DFT results

crystal; case; method; remark; C_Q(⁷¹Ga) [MHz]; EFG asymmetry parameter η
a-InGaZnO4 (cooling rate 3 K/ps); "Ga atom (bonded to 4 O; 2.90 Å from the defect) at an O vacancy holding one H (charge -1; as H on metal; the missing O was bonded to 2 In, 1 Ga and 1 Zn; nearest metals Zn at 1.7 Å, Ga at 1.7 Å, In at 2.0 Å, In at 2.3 Å and Zn at 3.2 Å)"; r²SCAN; "such values missed their lab check; a learned potential made the glass; it may ionize in a larger cell; metals trap two of the electrons, and in HSE06 such forms are almost never as stable as charge +1"; -18.4; 0.54